[rSCAN] Zn2Ge (Fm-3m, no. 225) (remark: doubtful: it includes the strain energy of another functional's geometry): energy of formation = 0.1 eV/atom
[DFT-LDA] 1T''-NbTe2: density of states within about 0.2 eV of the Fermi level = 0.448 states/eV per atom
[DFT-LDA] SrPdMnGe2 (I-4m2): net moment = 0.5 μB/atom
[DFT (r2SCAN)] Tl3Bi (P63/mmc, no. 194): volume = 35 Å³/atom